{"compound": "ScSbCo2O6", "space_group": "R3", "method": "r2SCAN", "remark": "not the ground state", "net magnetization [μ_B/atom]": 0.6}
{"compound": "GaBrI2", "space_group": "P-1", "system": "under an applied pressure of 4 GPa", "method": "SevenNet-0+D3(BJ) (machine-learned potential)", "remark": "without LO-TO splitting", "highest phonon wavenumber at q = 0 (without LO–TO splitting) [1/cm]": 290}
{"compound": "BSiPN4", "space_group": "R3", "method": "MS0", "harmonic mean of the directional hole effective masses [m_e]": 1.191}
{"compound": "Ca2LaTaO6", "space_group": "C2/m", "method": "r2SCAN", "computed smallest valence-to-conduction band gap at the same k-point [eV]": 4.149}